Simulation summary

CoIn4IrSr2 (Amm2, #38) by rev-vdW-DF2 => density of states within about 0.4 eV of the Fermi level 0.739 states/eV per atom
zincite (OZn), -1% axial strain in the [11-20] direction by DFT-HSE06 => calculated smallest direct gap 2.496 eV, energy relative to the unstrained cell 0.497 meV/atom, uniaxial stress, positive in tension -1.330 GPa; vs observed: unstrained OZn (P63mc): band gap = 3.4 eV (0 K)
ordered MgSnP1.5As0.5 (C2, #5), biaxially strained by +0.75% in the (001) plane by DFT-r2SCAN => energy relative to the unstrained cell 0.882 meV/atom, mean in-plane stress, positive in tension 0.732 GPa
In2SSb (P4/mmm, #123) by TM => density of states within about 0.2 eV of the Fermi level 0.313 states/eV per atom
BiCs2O6Ta (Fm-3m, #225) by MS1 => volume 15.3 Å³ per atom
ε-OTi, biaxially strained by +1.5% in the (0001) plane by rSCAN => density of states within about 0.2 eV of the Fermi level 0.122 states/eV per atom, energy relative to the unstrained cell 6.160 meV/atom, mean in-plane stress, positive in tension 6.583 GPa
AgCuInZn (F-43m, #216) by r2SCAN+SOC (remark: doubtful) => mean Fermi velocity 15.61 10⁵ m/s
Na2PRb (Fm-3m, #225) by DFT-HSE06 => calculated band gap 1.60 eV
CoSi2N2S2 (C2/m), at 2 GPa by r2SCAN+rVV10 => magnetic moment 0.14 μB per atom
AuGa2In (P4/mmm, #123) by DFT-r2SCAN => formation energy 0.02 eV per atom
AgC2F6O6SSe (P1, #1) by DFT-r2SCAN (remark: doubtful: it includes the strain energy of another functional's geometry) => energy of mixing from AgC2S2O6F6 and AgC2Se2O6F6 in the P-1 structure -0.335 meV/atom
CN3TaW3 (Pmm2, #25) by DFT-PBEsol => formation energy -0.58 eV per atom